Simulation summary

* MgSc3In2 in P4/mmm, #123, (110) slab, 7.5 Å film: HSE06 electron work function 4.03 eV
* ZrTiMoCu in F-43m, #216, manganese dopant on a titanium site (MnTi), 1 in 8: r2SCAN unit cell dimension a 6.396 angstrom, average of the 8 shortest interatomic distances from the doping site 2.781 angstrom, atomic volume change ΔΩ/Ω_0 -0.396 %